Calculated properties

a-InGaZnO4 (low density, 4.75 g/cc), In atom (neighbours O at 2.04, 2.10, 2.14, 2.16 and 2.20 Å; nearest metal In at 3.15 Å; 4.57 Å from the defect) at an O vacancy holding two H (charge +1; as H2; the missing O was bonded to 2 In, 1 Ga and 1 Zn; nearest metals Zn at 2.2 Å, Ga at 2.3 Å, In at 2.6 Å, In at 2.6 Å and Ga at 3.2 Å) | r²SCAN (remark: a learned potential made the glass; this form is never the stable one in HSE06) | atomic s spin population ρ_s in the PAW sphere 0.001 electrons | p component of the local spin magnetization in the PAW sphere 0.001 electrons | d-projected spin population within the atomic PAW sphere 0.000 electrons
a-InGaZnO (In:Ga:Zn = 5:1:3), In atom (bonded to 5 O; 3.14 Å from the defect) at an O vacancy holding two H (charge +2; as one H on metal and a hydroxyl; the missing O was bonded to 3 In and 1 Zn; nearest metals In at 2.1 Å, In at 2.1 Å, In at 2.6 Å, Zn at 2.7 Å and In at 3.6 Å) | r²SCAN (remark: such values missed their lab check, which had only other elements; a learned potential made the glass; includes a lasting rearrangement of the glass) | C_Q(¹¹⁵In) -205 MHz | electric-field-gradient (EFG) asymmetry η 0.65
a-InGaZnO (In:Ga:Zn = 3:1:2), Zn atom (bonded to 4 O at 1.96 to 2.08 Å), no defects, quench #1 | r²SCAN (remark: such values missed their lab check; a learned potential made the glass) | ⁶⁷Zn quadrupole coupling constant (C_Q) 19.0 MHz | electric-field-gradient (EFG) asymmetry η 0.54
alpha-Ga2O3 (R-3c, No. 167), C replacing Ga (C(Ga)), defect charge +1, C in a relaxed off-site position, scattering by free carriers excluded, 1e20 defects per cm³ | HSE06 (partly with r2SCAN force constants) + T-matrix and Boltzmann transport (remark: the same calculation in r2SCAN missed its lab check on dopants that give free carriers; the defect's scattering is probably a little low) | average phonon-defect scattering rate at 1.5 THz 6.7 ns⁻¹ | average phonon-defect scattering rate at 2 THz 21 ns⁻¹ | average phonon-defect scattering rate at 3 THz 100 ns⁻¹ | average phonon-defect scattering rate at 4 THz 140 ns⁻¹ | average phonon-defect scattering rate at 6 THz 150 ns⁻¹ | average phonon-defect scattering rate at 8 THz 180 ns⁻¹
Si(100)-(2×1) slab fully H-capped at the dimers, one H per dimer atom, etch step (*Si)Si(OH)3 + H2O2(g) → *Si(OH) + Si(OH)4(g) (H2O2 breaking the last Si-Si back bond; once the site has reacted with 2 H2O), 1.18 nm² surface cell | r2SCAN+rVV10 | product-state length of the new Si-O bond 1.67 angstrom
bond scission of adsorbed CH3CO that gives CH3C* and O* on molybdenum (110) | optB88-vdW//rev-vdW-DF2 (remark: not checked against measurements) | reaction energy for separately adsorbed reactants and products -1.69 eV
amorphous HfO2 surface with an OH density of 6.7 nm⁻², reaction O-H* + Ru(EtCp)2 → O-Ru(EtCp)* + EtCpH (Ru(EtCp)2 = bis(ethylcyclopentadienyl)ruthenium) at a full inhibitor layer of butanethiol (bound by BuSH + OH* → C4H9S* + H2O; 3.3 per nm²), less one molecule per cell,, 1.19 nm² supercell | r2SCAN+rVV10 (remark: not checked against measurements; one patch of a glass that a learned potential made) | reaction energy from the separated reactants to the adsorbed products 0.29 eV | reaction energy to the fully separated products, referenced to the separated reactants 1.99 eV
clean ruthenium (0001) surface, ordered monolayer of the alkyne C14H26 (R-C≡CH → RCC* + ½ H2, R = dodecyl), packing density 5.29 molecules/nm², 1 per supercell | r2SCAN+rVV10 on rev-vdW-DF2 geometries (remark: this kind of calculation missed its lab check; such changes were mostly too negative) | WF shift vs. uncoated substrate -1.52 eV